First-principles data

## HfGeS in P4/nmm
r2SCAN+rVV10 results
color coordinate difference a* − b*: 0.6

## orthorhombic GaIrO4 in Cmmm, no. 65
r²SCAN results
D_calc: 8.69 g/cm^3
cohesive energy: 4.88 eV per atom
N(EF): 0.021 per eV per atom

## monoclinic Y4Ga2O in P21/m, no. 11
HSE results
remark: without scattering by electrons; metallic, and in good metals electrons carry most of the heat; the lattice part leaves out scattering by electrons, so may be too high
phonon thermal conductivity along a at 300 K from the BTE with HSE06 force constants: 2.72 W/(m·K)
lattice contribution to the thermal conductivity along b at 300 K (Boltzmann transport, HSE06 hybrid functional): 2.26 W/(m·K)
lattice thermal conductivity along the c axis at 300 K (BTE, HSE06): 3.39 W/(m·K)
average isotopically pure lattice thermal conductivity at 300 K (BTE, HSE06): 2.75 W/(m·K)
lattice thermal conductivity (LTC) along the highest-LTC direction, HSE06-BTE, 300 K: 3.40 W/(m·K)

## orthorhombic Mg3HgO4 in Pmn21, no. 31
HSE results
calculated min. direct gap: 2.66 eV

## tetragonal PbZrO4 in I41/a, no. 88
PBE0 results
calculated min. direct gap: 3.87 eV
calculated Eg (with SOC): 3.90 eV
D_calc: 8.35 g/cm^3
E_hull (compound itself excluded from the hull): 58 meV per atom

## orthorhombic La3GaO6 in Cmc21, no. 36
r²SCAN results
hydrostatic piezoelectric coefficient dh: 1.9 pC/N
minimum principal piezoelectric strain coefficient for a field along the polar axis: -0.86 pC/N
largest shear component of the piezoelectric tensor dij: 4.9 pC/N
largest squared coupling factor of the thickness-shear mode: 0.6 %

## orthorhombic KTb2CuSe4 in Cmcm, no. 63
r²SCAN results
modulus of rigidity (G): 28 GPa
E-modulus: 71 GPa

## monoclinic gallium(III) sulfide in Cc, no. 9
strained cells' levels (r2SCAN, without spin-orbit coupling) results
deformation potential Ξ of the conduction band: 4.7 eV

## Sr3Ta5O15 in P4/mbm
r²SCAN results
ΔHf: -3.25 eV per atom

## monoclinic mercurous nitrite in P21/c, no. 14
the Bethe-Salpeter equation for an X-ray absorption spectrum (on r2SCAN's bands) results
σ_abs at the first N K-edge XAS peak (BSE): 7.30 Mb

## PdSbSe in P213, (100) surface
GGA-PBEsol results
specific surface energy: 0.57 J m-2

## wadeite-type K2HfSi3O9
HSE results
cell volume per atom: 14.2 A^3/atom